Fe2P (space group Pnma, orthorhombic), (001)-oriented surface, 12.9 Å thick layer / hybrid DFT (HSE06) (remark: doubtful) / electron work function 4.2 eV
Zr2FeIn, (110) film, about 9 Å thick (on the ordered crystal's own axes), with Al for the outermost In / BEEF-vdW / electron work function 4.2 eV
MoTe4V (space group Cm, monoclinic), two-dimensional (2D) nanosheet, thickness 1 layer / rVV10 (remark: doubtful) / electron work function 4.9 eV
CaNiRhSi2 (space group I-4m2, tetragonal), (100)-oriented surface, 4.0 Å thick layer / MS-B86bl / electron work function 3.9 eV
Ag2Pt, (10-11) slab, ~11 Å thick ({511} of the parent cubic lattice) / DFT (r2SCAN) / electron work function 4.6 eV
HfNNb2 (space group P4/nmm, tetragonal), (101)-oriented surface, 9.3 Å thick layer / DFT (PBEsol) / electron work function 4.0 eV
Se4SnV, two-dimensional (2D) nanosheet / hybrid DFT (HSE06) (remark: doubtful: this k-mesh is coarse for a metal) / electron work function 6.1 eV
Ag3MgZn3 (space group P63/m, hexagonal), (0001)-oriented surface, 9.0 Å thick layer / HSE12 / electron work function 4.5 eV
Ag2CaGaS4 (space group I-42m, tetragonal), (100)-oriented surface, 6.8 Å thick layer / DFT (LDA) / electron work function 6.4 eV
AgAu4Pd4, (100) slab, ~8 Å thick, indexed on the ordered crystal's axes, outermost Au replaced by Cu / hybrid DFT (HSE06) / electron work function 4.8 eV
GeO2, (001) film, about 10 Å thick, with S for the outermost O / DFT (PBEsol) (remark: doubtful) / electron work function 5.1 eV
Co5CuGa4 (space group P4/mmm), (101) surface, 11.1 Å film / DFT (r2SCAN) (remark: doubtful) / electron work function 4.2 eV
YNiZn3 (space group P21/m), (010) surface, 6.0 Å film / DFT (r2SCAN) / electron work function 3.7 eV
Cu8Si (space group I4/mmm), (110) surface, 16.0 Å film / DFT (PBEsol) / electron work function 4.6 eV
hcp Sn (space group P63/mmc, hexagonal), (10-11)-oriented surface, 10.2 Å thick layer / DFT (PBEsol) / electron work function 4.2 eV; vs expt.: Sn (I41/amd): work function = 4.5 eV
Pd3Te, (110) film, about 14 Å thick, with Pt for the outermost Pd / HSEsol (remark: doubtful: the cells may differ in a second way, such as a distortion that only some of them made, so their differences needn't come from the stated change) / electron work function 4.8 eV
D019 Fe3Ge, (10-11)-oriented surface, 9.0 Å thick layer / DFT (r2SCAN) (remark: doubtful) / electron work function 4.1 eV
CsCl-type AgLa (space group Pm-3m, cubic), (110)-oriented surface, 10.6 Å thick layer / DFT (r2SCAN) / electron work function 2.9 eV
Nb2PdS2Se4 (space group C2/m, monoclinic), two-dimensional (2D) nanosheet, 2 layers thick / optB88-vdW / electron work function 5.5 eV
Pt, (111) slab, ~9 Å thick, outermost Pt replaced by Co / DFT (LDA) / electron work function 5.1 eV
AlNi3 (space group Pmmn, orthorhombic), (001)-oriented surface, 12.8 Å thick layer / HSEsol / electron work function 4.9 eV
Ga4La9 (space group I4/m, tetragonal), (101)-oriented surface, 9.3 Å thick layer / DFT (r2SCAN) / electron work function 2.5 eV
Fe4Ni7Pd (space group P-1, triclinic), (001)-oriented surface, 6.1 Å thick layer / hybrid DFT (HSE06) / electron work function 4.9 eV
Cu3Au-type Ir3Nb, (311)-oriented surface, 7.0 Å thick layer / r²SCAN+SOC / electron work function 4.7 eV
Cu2RuY8, (110) slab, approximately 10 Å thick, indexed in the unit cell of the ordered structure / PBEsol+SOC / electron work function 3.0 eV
Cu2MgMnS4 (space group I-42m, tetragonal), (100)-oriented surface, 5.3 Å thick layer / DFT (PBEsol) / electron work function 4.9 eV
Co3PtPd2, (100) film, about 11 Å thick (on the ordered crystal's own axes), with Cu for the outermost Pd / DFT (r2SCAN) / electron work function 4.3 eV
GaLa4Sb (space group C2/c, monoclinic), (100)-oriented surface, 12.3 Å thick layer / DFT (PBEsol) / electron work function 2.7 eV
IrPZr2 (space group P21/m, monoclinic), (001)-oriented surface, 14.1 Å thick layer / DFT (LDA) / electron work function 2.2 eV
Pd3AuZn4 (space group P4/mmm), (110) surface, 10.2 Å film / hybrid DFT (HSE06) / electron work function 4.5 eV
CdZr (space group P4/nmm, tetragonal), (100)-oriented surface, 9.2 Å thick layer / hybrid DFT (HSE06) / electron work function 3.4 eV
CaGaNi2 (space group P63/mmc, hexagonal), (10-10)-oriented surface, 7.1 Å thick layer / vdW-DF3-opt1 / electron work function 3.7 eV